Calculated properties

At the r2SCAN level, MoSi2 (I4/mmm) (C11b structure, under a constant hydrostatic pressure of 4 GPa, in tension along [001], other stresses relaxed, stress and strain counted from the hydrostatic state) (remark: past the first instability in r2SCAN) shows a minimum phonon frequency over q-points commensurate with a small supercell at a tensile strain of 12.5% (excluding acoustic modes at Γ, imaginary given as negative) of -3.20 THz and a minimum phonon frequency over q-points commensurate with a small supercell at a tensile strain of 15% (excluding acoustic modes at Γ, imaginary given as negative) of -4.36 THz. According to r2SCAN, Al2O3 (R-3c) (corundum-type structure, in tension along [0001], other stresses relaxed) has a minimum phonon frequency over q-points commensurate with a small supercell at a tensile strain of 10% (excluding acoustic modes at Γ, imaginary given as negative) of 5.51 THz and a minimum phonon frequency over q-points commensurate with a small supercell at a tensile strain of 12.5% (excluding acoustic modes at Γ, imaginary given as negative) of 5.02 THz. At the r2SCAN level, gallium nitride (GaN) (P6<sub>3</sub>mc, hexagonal) (B4 structure, stretched in the [0001] direction, other stresses relaxed to a constant 2 GPa hydrostatic tension, stress and strain as increments from the hydrostatic state) shows a minimum phonon frequency over q-points commensurate with a small supercell at a tensile strain of 12.5% (excluding acoustic modes at Γ, imaginary given as negative) of 2.99 THz. According to r2SCAN, aluminum (Al) (Fm-3m, cubic) ((111)[11-2] shear test under a steady hydrostatic tensile preload of 2 GPa, otherwise free to deform, stress and strain zeroed after preloading) (remark: past the first instability in r2SCAN) has a lowest phonon frequency on a small supercell's q-grid at shear strain γ = 17.5% (zone-center acoustic modes omitted, negative for an unstable mode) of -1.61 THz. According to r2SCAN, palladium (Pd) (Fm-3m, cubic) (fully relaxed (111)[11-2] shear deformation) (remark: a lower, probably false magnetic state was set aside) has a lowest phonon frequency on a small supercell's q-grid at shear strain γ = 17.5% (zone-center acoustic modes omitted, negative for an unstable mode) of 1.64 THz. At the r2SCAN level, tantalum (Ta) (Im-3m, cubic) (uniaxial tension along [111] superimposed on a constant hydrostatic pressure of 4 GPa, other stress components relaxed, stress and strain relative to the hydrostatic state) (remark: the structure may change to another form before the highest stress) shows a minimum phonon frequency over q-points commensurate with a small supercell at a tensile strain of 20% (excluding acoustic modes at Γ, imaginary given as negative) of 0.24 THz. According to r2SCAN, cobalt disilicide (CoSi<sub>2</sub>) (Fm-3m, cubic) (CaF2 prototype, tensile axis ∥ [111], constant hydrostatic P = 8 GPa, other σ<sub>ij</sub> relaxed, σ = ε = 0 under pressure alone) (remark: the structure may change to another form before the highest stress) has a minimum phonon frequency over q-points commensurate with a small supercell at a tensile strain of 17.5% (excluding acoustic modes at Γ, imaginary given as negative) of 2.29 THz and a minimum phonon frequency over q-points commensurate with a small supercell at a tensile strain of 22.5% (excluding acoustic modes at Γ, imaginary given as negative) of 1.23 THz. According to r2SCAN, germanium (Ge) (Fd-3m, cubic) (uniaxial tension along [100] superimposed on a constant hydrostatic tensile stress of 2 GPa, other stress components relaxed, stress and strain relative to the hydrostatic state) has a minimum phonon frequency over q-points commensurate with a small supercell at a tensile strain of 25% (excluding acoustic modes at Γ, imaginary given as negative) of 1.71 THz. At the r2SCAN level, copper (Cu) (Fm-3m, cubic) ([111] compression with full transverse and shear relaxation) (remark: past the first instability in r2SCAN) shows a frequency of the softest non-translational phonon mode in a small supercell under 14% compressive strain (negative values denote imaginary modes) of 0.26 THz. At the r2SCAN level, NiAl (Pm-3m) (in shear on (112) along [-1-11], other stresses relaxed) shows a lowest phonon frequency on a small supercell's q-grid at shear strain γ = 35% (zone-center acoustic modes omitted, negative for an unstable mode) of 2.85 THz. According to r2SCAN, rhodium metal (Rh) (Fm-3m, cubic) (uniaxial tension along [100] superimposed on a constant hydrostatic tensile stress of 2 GPa, other stress components relaxed, stress and strain relative to the hydrostatic state) (remark: run without spin, though a magnetic state lies lower at the highest stress) has a minimum phonon frequency over q-points commensurate with a small supercell at a tensile strain of 10% (excluding acoustic modes at Γ, imaginary given as negative) of 1.17 THz. According to r2SCAN, titanium disilicide (TiSi<sub>2</sub>) (Fddd, orthorhombic) (C54 structure, axes b < a < c, in biaxial tension in (100), equal strains in the plane, free along its normal) (remark: past the first instability in r2SCAN) has a lowest phonon frequency at 10% biaxial strain (small-supercell wavevectors, translational modes excluded, negative if imaginary) of -0.95 THz and a lowest phonon frequency at 12% biaxial strain (small-supercell wavevectors, translational modes excluded, negative if imaginary) of -3.73 THz.